Simulation summary

ωB97X-D3(BJ) gives gaseous GaH2(NEtMe)⁺ (doublet, cation of: (ethylmethylamido)dihydridogallium) a centre-to-ligand Ga–H distance of 1.540 Å, a distance between the gallium and nitrogen atoms of 1.995 Å, a θ_H-Ga-H of 141 °, a smallest ∠(H–Ga–N) of 109 ° and a largest ∠H–Ga–N of 110 °.
ωB97X-D3(BJ) predicts that gaseous GaH(NMe2)2 (name: bis(dimethylamido)hydridogallium) has a centre-to-ligand Ga–H distance of 1.559 Å, a centre-to-ligand Ga–N distance of 1.824 Å, an angle H-Ga-N of 119 ° and a θ_N-Ga-N of 122 °.
ωB97X-D3(BJ) gives the homogeneous gas reaction in which GaF3 and BH3 swap ligands to yield GaHF2 and BH2F a Ga-H bond length in the first product (bond formed by the reaction) of 1.54 Å, a Mayer bond order of the new Ga-H bond in the first product of 0.97, a q_Hirshfeld(Ga) in product 1 of 0.68 e, a length of the new boron–fluorine bond in the second reaction product of 1.32 Å, a Mayer bond index for the B-F bond formed in the second product of 1.21 and a Hirshfeld atomic charge of B in the second reaction product of 0.26 e.
PBE0-D3(BJ) predicts that gaseous GaH2(iBu) has a Ga-H internuclear separation (center-ligand) of 1.560 Å, a Ga-C internuclear separation (center-ligand) of 1.965 Å, a central Ga atomic charge from intrinsic atomic orbitals of 0.57 e and a Bader partial charge on the Ga centre of 1.21 e.
ωB97X-D3(BJ) predicts that gaseous GaH2(NH2) (name: amidodihydridogallium) has a centre-to-ligand Ga–H distance of 1.559 Å, a distance between the gallium and nitrogen atoms of 1.815 Å, a θ_H-Ga-H of 126 ° and an angle H-Ga-N of 117 °.
PBE0-D3(BJ) gives gaseous GaH2(NEt2) a Ga-H internuclear separation (center-ligand) of 1.547 Å, a Ga-N internuclear separation (center-ligand) of 1.811 Å, a central Ga atomic charge from intrinsic atomic orbitals of 0.56 e and a Bader partial charge on the Ga centre of 1.28 e.
ωB97X-D3(BJ) predicts that gaseous GaHBr2⁺ (doublet, cation of: dibromohydridogallium) has a distance between the gallium and hydrogen atoms of 1.520 Å, a centre-to-ligand Ga–Br distance of 2.308 Å, a θ_Br-Ga-Br of 79 ° and an angle Br-Ga-H of 141 °.
ωB97X-D3(BJ) gives gaseous GaH2(NEtMe) (name: (ethylmethylamido)dihydridogallium) a centre-to-ligand Ga–H distance of 1.562 Å, a distance between the gallium and nitrogen atoms of 1.817 Å, a θ_H-Ga-H of 127 ° and an angle H-Ga-N of 117 °.
ωB97X-D3(BJ) gives gaseous GaH2(PH3) (name: dihydrido(phosphine)gallium) a centre-to-ligand Ga–H distance of 1.579 Å, a distance between the gallium and phosphorus atoms of 2.465 Å, a θ_H-Ga-H of 123 ° and an angle H-Ga-P of 101 °.